Simulation summary

Q: What does LAK give for B<sub>3</sub>Al<sub>3</sub>P<sub>2</sub>Sb<sub>4</sub> in P3m1 (remark: doubtful: it includes the strain energy of another functional's geometry)?
A: The formation energy is 0.33 eV/atom.

Task: estimate the GGA-PBEsol result for Ta2FeCoNi4 in Cmmm.
Answer: density of states within about 0.2 eV of the Fermi level 0.911 states/eV per atom, spin polarisation near the Fermi level -56.68 % and largest spin moment on one atom 1.534 μB

Task: estimate the HSE06 hybrid DFT result for Ba<sub>2</sub>Cd<sub>2</sub>P<sub>2</sub>O in I4/mmm (remark: without LO-TO splitting).
Answer: highest zone-center phonon frequency 357 cm-1

Task: estimate the HSE06 hybrid DFT result for Rb<sub>2</sub>YScSe<sub>4</sub> in P2/m.
Answer: volume 29.2 Å³/atom

Q: What does GGA-PBEsol give for MgHgZnSe<sub>3</sub> in P3m1 (-3% (11-20) biaxial strain, out-of-plane dimension fixed) (remark: without LO-TO splitting)?
A: The highest zone-center phonon frequency is 317 cm-1.

Q: What does r2SCAN meta-GGA give for Sc<sub>6</sub>AlN<sub>7</sub> in Immm (remark: without LO-TO splitting)?
A: The highest zone-center phonon frequency is 715 cm-1.

Task: estimate the GGA-PBEsol result for Cu<sub>3</sub>Sb (tricopper antimonide) in I4/mmm (in the Ni<sub>3</sub>Sb lattice).
Answer: resistivity from phonons at 300 K (in the basal plane) 6.192 μΩ cm, resistivity from phonons at 300 K (along c) 6.486 μΩ cm, electron-phonon coupling constant λ 0.337 and electrons' mean free path at 300 K 12.94 nm

Task: estimate the HSE06 hybrid DFT result for Zr<sub>5</sub>TiSn<sub>2</sub> in I4/mmm (applied [001]–[110] shear of +3%) (remark: without LO-TO splitting).
Answer: highest zone-center phonon frequency 201 cm-1

Q: What does HSE06 hybrid DFT give for La<sub>3</sub>Tl<sub>3</sub>S<sub>3</sub>TeSe<sub>2</sub> in Cm?
A: The formation energy is -1.60 eV/atom.

Task: estimate the DFT-LDA result for Pd<sub>2</sub>AlGa in P4/mmm.
Answer: volume 13.9 Å³/atom

Q: What does r2SCAN meta-GGA give for Na3La2AcTe6 in C2/m?
A: The formation energy is -1.67 eV/atom.

Q: What does DFT-LDA give for Rb<sub>2</sub>KAu<sub>3</sub>Bi<sub>2</sub> in R-3m (at 2 gigapascals)?
A: The calculated smallest direct gap is 0.715 eV.

Q: What does GGA-PBEsol give for Sr<sub>5</sub>Se<sub>4</sub>Te in I4/m?
A: The volume is 31.0 Å³/atom.

Task: estimate the SCAN result for Mg<sub>4</sub>TeO<sub>7</sub> in R3 (remark: doubtful: it includes the strain energy of another functional's geometry).
Answer: formation energy -1.56 eV/atom

Q: What does GGA-PBEsol give for Nb<sub>4</sub>AsP<sub>3</sub> in Pmm2 (biaxial ε<sub>∥</sub> = -1.5%, (001) plane)?
A: The volume is 15.7 Å³/atom.

Task: estimate the HSE06 hybrid DFT result for Tl2LiIrCl6 in I4/m.
Answer: elastic Debye temperature 127.5 K

Task: estimate the PET-OMAD-S (machine-learned potential) result for SnPb<sub>2</sub>SiO<sub>8</sub> in C2/m (remark: without LO-TO splitting).
Answer: highest zone-center phonon frequency 711 cm-1

Q: What does AK13 give for Bi2SO6 in C2/c?
A: The calculated smallest direct gap is 3.993 eV.

Task: estimate the GGA-PBEsol result for MnAu<sub>5</sub> in P-62m (at 9 gigapascals).
Answer: volume 15.8 Å³/atom

Q: What does GGA-PBEsol give for Pb<sub>2</sub>CdSnTe<sub>4</sub> in P4mm (biaxial ε<sub>∥</sub> = -2.4%, (110) plane)?
A: The lowest optical phonon at the zone centre (negative if imaginary) is -35.12 cm⁻¹.

Task: estimate the r2SCAN+rVV10 result for PbAs<sub>2</sub>Te<sub>4</sub> in R-3m (in the GeAs<sub>2</sub>Te<sub>4</sub> lattice).
Answer: mean distance to the nearest neighbour 2.898 Å and mean distance from the Pb site to its 6 nearest neighbours 3.144 Å

Task: estimate the SevenNet-l3i5 (machine-learned potential) result for SrAg<sub>5</sub>Ga in I-4m2.
Answer: elastic constant C44 15.53 GPa, Poisson's ratio (Hill average) 0.406, longitudinal speed of sound in a polycrystal 3.177 km/s, transverse speed of sound in a polycrystal 1.263 km/s and elastic Debye temperature 155.3 K

Task: estimate the rSCAN result for RbKCa<sub>2</sub>As<sub>2</sub> in P4mm.
Answer: volume 34.3 Å³/atom

Task: estimate the r2SCAN meta-GGA result for AgMg<sub>2</sub>InO<sub>4</sub> in I-42m.
Answer: density 5.038 g/cm³, mean distance to the nearest neighbour 2.036 Å, lattice constant a 4.776 Å, lattice constant c 9.689 Å and mean distance from the Mg site to its 4 nearest neighbours 1.984 Å